r2SCAN+rVV10 predicts that NbNaSe2 [P63/mmc, #194] has a net moment of 0.00 μB/atom. r2SCAN+D4 gives Hg3CeSe2F6 [P321, #150] a net moment of 0.00 μB/atom. r2SCAN+rVV10 gives SrSb2SeF [P21/m, #11] a net moment of 0.00 μB/atom. DFT (r2SCAN) gives Pd5Hf [P-62m, #189] a net moment of 0.00 μB/atom. r2SCAN+rVV10 predicts that CdBeSiP4 [I-4, #82] has a net moment of 0.00 μB/atom. DFT (r2SCAN) predicts that C14 Laves phase Na2K has a net moment of 0.00 μB/atom. DFT (r2SCAN) gives CrBaSe2 [Cmcm, #63] a net moment of 0.00 μB/atom. DFT (r2SCAN) gives TaBiSe2 [P-6m2, #187] a net moment of 0.00 μB/atom. r2SCAN+rVV10 predicts that CrVO4-type TlPO4 has a net moment of 0.00 μB/atom. DFT (r2SCAN) predicts that Mn2FeP2 [P-4m2] has a net moment of 0.81 μB/atom. rev-vdW-DF2 predicts that HfClF3 [P21/m, #11] has a net moment of 0.00 μB/atom. DFT (r2SCAN) predicts that GaPdMg [Pnma, #62] has a net moment of 0.00 μB/atom. r2SCAN+rVV10 gives SnRa3S4 [Cmc21, #36] a net moment of 0.00 μB/atom. r2SCAN+rVV10 predicts that BiOAt [P4/nmm, #129] has a net moment of 0.00 μB/atom. DFT (r2SCAN) predicts that SnSr3Se2S2 [Cm, #8] has a net moment of 0.00 μB/atom. rev-vdW-DF2 gives W2TaTe6 [Cm, #8] a net moment of 0.00 μB/atom.